Within r2SCAN+rVV10, the reaction MoCl5 → MoCl4* + Cl* at a full inhibitor layer of butanethiol (bound by BuSH → C4H9S* + ½ H2; 5.3 per nm²) on W(110), with half a layer of O in threefold hollows (2×1) (1.70 nm² cell) (remark: not checked against measurements; a higher saddle may lie on the way; an inhibitor lifts off the surface, over an unknown barrier; an unconfirmed saddle; includes a rearrangement of the surface; the adsorbed precursor is ionized, so this holds only at about one per cell; the inhibitors move aside, over an unknown barrier) is found to have an activation barrier relative to the adsorbed state of 2.11 eV.

The reaction N-H* + MoOCl4 → N-MoCl4(OH)* on α-cristobalite SiO2(101) slab terminated with NH2 at 4.9 groups/nm² (supercell area of 1.63 nm²) was studied in HSE06-D3(BJ)//r2SCAN+rVV10 (remark: r2SCAN+rVV10 missed its lab check on barriers; other bonds change too; the saddle may be that of another motion; the slab has a lower form; the surface is metastable, as it has a lower form), where its activation barrier relative to the adsorbed state equals 1.59 eV and its TS energy relative to separated reactants equals 0.23 eV.

The reaction [C3H3N2]* + Ru(EtCp)2 → EtCp* + [C3H3N2]Ru(EtCp)* (Ru(EtCp)2 = bis(ethylcyclopentadienyl)ruthenium) at a full inhibitor layer of imidazole (bound by imidazole → C3H3N2* + ½ H2; 3.9 per nm²) on bare TiN(100) slab (supercell area of 1.78 nm²) was studied in optB88-vdW//r2SCAN+rVV10 (remark: not checked against measurements; from a constrained structure, not a true saddle; other bonds change too), where its TS energy relative to separated reactants equals 0.54 eV and its activation barrier relative to the adsorbed state equals 1.68 eV.

The reaction [C4H9S]* + SiH(NMe2)3 → NMe2* + [C4H9S]SiH(NMe2)2 (SiH(NMe2)3 = tris(dimethylamino)silane) at a full inhibitor layer of butanethiol (bound by BuSH → C4H9S* + ½ H2; 5.7 per nm²) on bare ruthenium(0001) (1.57 nm² surface unit cell, gas-phase pressure of 10 Pa) was studied in transition-state theory on rev-vdW-DF2//r2SCAN+rVV10 (remark: not checked against measurements; from a constrained structure, not a true saddle; with estimated vibrations), where its log10(k/s⁻¹) from the adsorbed state at 250 °C equals -52.9.

Within r2SCAN+rVV10, the reaction Ru(EtCp)2 → C14H17Ru* + H* (by C-H scission; Ru(EtCp)2 = bis(ethylcyclopentadienyl)ruthenium) on model Ru native oxide: disordered RuO2 overlayer on Ru(0001), 3.8 OH per nm² (supercell area of 1.57 nm²) (remark: this method missed its lab check on barriers; an approximate top, which may be no true saddle; one patch of a glass that a learned potential made) is found to have an activation barrier relative to the adsorbed state of 0.87 eV and a TS energy relative to separated reactants of -0.42 eV.

Within transition-state theory on optB88-vdW//r2SCAN+rVV10, the reaction C3H3N2* + H* → imidazole at a full inhibitor layer of imidazole (bound by imidazole + OH* → C3H3N2* + H2O; 3.3 per nm²) on a-HfO2 slab with 6.7 surface OH per nm² (supercell area of 1.19 nm²) (remark: r2SCAN+rVV10 missed its lab check on layers' densities and losses; one patch of a glass that a learned potential made; other bonds change too; the loss may only thin the layer) is found to have a lg(r_net / s⁻¹) per site, competing pathways excluded, T = 150 °C of -4.7, a lg(r_net / s⁻¹) per site, competing pathways excluded, T = 250 °C of -0.3, a lg(r_net / s⁻¹) per site, competing pathways excluded, T = 350 °C of 2.6 and a lg(r_net / s⁻¹) per site, competing pathways excluded, T = 450 °C of 4.7.

Within r2SCAN+rVV10, the reaction O-H* + MoO2Cl2 → O-MoOCl2(OH)* on GaN(0001) slab in which three of every four top gallium atoms carry OH and the fourth carries H2O (supercell area of 1.05 nm²) (remark: not checked against measurements; other bonds change too; the polar slab has an unscreened field; the slab has a lower form) is found to have a final-state energy with products adsorbed, relative to reactants at infinite separation of -0.96 eV.

Within transition-state theory on optB88-vdW//r2SCAN+rVV10, the reaction MoO2Cl2 → MoO2Cl2* (between the inhibitors) at a full inhibitor layer of hexanethiol (bound by HexSH → C6H13S* + ½ H2; 5.9 per nm²) on bare Mo(110) (1.54 nm² cell, gas at 10 Pa) (remark: not checked against measurements; from a constrained structure, not a true saddle; other bonds change too; the inhibitors move aside, over an unknown barrier; the top may be a constrained point on the way into the layer; with estimated vibrations) is found to have a lg(r_net / s⁻¹) per site, competing pathways excluded, T = 250 °C of -15.4, a lg(r_net / s⁻¹) per site, competing pathways excluded, T = 400 °C of -12.1 and a lg(r_net / s⁻¹) per site, competing pathways excluded, T = 550 °C of -9.9.

The reaction [C2H3O2]* + Ru(tmm)(CO)3 → [C2H3O2]Ru(tmm)(CO)2* + CO (Ru(tmm)(CO)3 = tricarbonyl(trimethylenemethane)ruthenium) at a full inhibitor layer of acetic acid (bound by AcOH + OH* → C2H3O2* + H2O; 4.1 per nm²) on amorphous MoO3 slab with a surface OH density of 4.1 per nm², modeling the native oxide on molybdenum (1.46 nm² surface unit cell, gas-phase pressure of 10 Pa) was studied in transition-state theory on optB88-vdW//r2SCAN+rVV10 (remark: not checked against measurements; a structure isn't fully relaxed; from a constrained structure, not a true saddle; one patch of a glass that a learned potential made; the reference layer relaxed to a lower form; with estimated vibrations), where its lg(r_net / s⁻¹) per site, competing pathways excluded, T = 150 °C equals -13.3, its lg(r_net / s⁻¹) per site, competing pathways excluded, T = 250 °C equals -10.7 and its lg(r_net / s⁻¹) per site, competing pathways excluded, T = 350 °C equals -8.9.

Within optB88-vdW//r2SCAN+rVV10, bis(cyclopentadienyl)dimethylhafnium adsorbed on a full inhibitor layer of acetylacetone (enol) (bound by Hacac → C5H7O2* + ½ H2; 2.7 per nm²) on bare copper(111) (supercell area of 1.48 nm²) (remark: not checked against measurements) is found to have a molecular ΔE_ads (negative for binding) of -0.86 eV.

Within transition-state theory on rev-vdW-DF2//r2SCAN+rVV10, bis(ethylcyclopentadienyl)ruthenium adsorbed on a full inhibitor layer of 1,2-ethanedithiol (bound by ethanedithiol + NH2* → C2H5S2* + NH3; 3.4 per nm²) on amorphous Si3N4 film surface with NH2 and NH site densities of 4.3 and 4.3 nm⁻², respectively (1.16 nm² surface unit cell, gas-phase pressure of 10 Pa) (remark: not checked against measurements; crowded by its periodic images; one patch of a glass that a learned potential made; the reference layer relaxed to a lower form; the slab has a lower form; with estimated vibrations) is found to have a lg θeq for molecular adsorption at 250 °C, with no reactions considered of -8.4.

The reaction Ru(EtCp)* + H2 → RuH* + EtCpH on Cu2O(100) with 5.6 bridging OH per nm² (a model of copper's native oxide), carrying the product of O-H* + Ru(EtCp)(NC4H4) → O-Ru(EtCp)* + pyrrole (1.43 nm² cell, gas at 10 Pa) was studied in transition-state theory on HSE06-D3(BJ)//r2SCAN+rVV10 (remark: not checked against measurements; a spin crossing wasn't calculated; the precursor's own reaction is doubtful; the product can fall back, so it assumes a further step that takes 1 s; with estimated vibrations), where its lg(r_net / s⁻¹) per site, competing pathways excluded, T = 150 °C equals -17.7, its lg(r_net / s⁻¹) per site, competing pathways excluded, T = 250 °C equals -16.5, its lg(r_net / s⁻¹) per site, competing pathways excluded, T = 350 °C equals -15.6 and its lg(r_net / s⁻¹) per site, competing pathways excluded, T = 450 °C equals -12.9.

Within rev-vdW-DF2//r2SCAN+rVV10, the reaction Ru(acac)3 → C15H20O6Ru* + H* (by C-H scission; Ru(acac)3 = tris(acetylacetonato)ruthenium) on bare cobalt(0001) (supercell area of 1.47 nm²) (remark: not checked against measurements) is found to have a final-state energy with products adsorbed, relative to reactants at infinite separation of -1.96 eV.

The reaction Si-H* + MoOCl4 → Si-Cl* + MoHOCl3 on Si0.5Ge0.5(100)-(2×1), with one H on each dimer atom (1.22 nm² cell) was studied in optB88-vdW//r2SCAN+rVV10 (remark: r2SCAN+rVV10 missed its lab check on barriers; a higher saddle may lie on the way; a lower path may exist; one random arrangement of the alloy), where its TS energy relative to separated reactants equals -0.09 eV.

The reaction O-[C4H12NSi]* + MoO2Cl2 → O-MoOCl2(O[C4H12NSi])* at a full inhibitor layer of bis(dimethylamino)dimethylsilane (bound by SiMe2(NMe2)2 + H* → SiC4H12N* + C2H7N; 2.3 per nm²) on hydroxylated m-ZrO2(-111) surface (4.5 bridging OH/nm²) (1.33 nm² surface unit cell, gas-phase pressure of 10 Pa) was studied in transition-state theory on HSE06-D3(BJ)//r2SCAN+rVV10 (remark: not checked against measurements; from a constrained structure, not a true saddle; the reference layer relaxed to a lower form; the top may be a constrained point on the way into the layer; with estimated vibrations), where its log10(k/s⁻¹) from the adsorbed state at 400 °C equals -0.8.

The reaction Co(C5H5)* + H2 → CoH* + CpH on product state of O-H* + CoCp2 → O-Co(C5H5)* + CpH on a-Al2O3 at 7.2 OH nm⁻² (supercell area of 1.11 nm²) was studied in r2SCAN+rVV10 (remark: one patch of a glass that a learned potential made; the precursor's own reaction is doubtful; the reference surface isn't in its lowest form; the reference surface relaxed to a lower form; the slab has a lower form; the surface rearranged as it relaxed), where its zero-point vibrational energy (ZPVE) correction to the transition-state energy vs separated reactants equals 0.15 eV.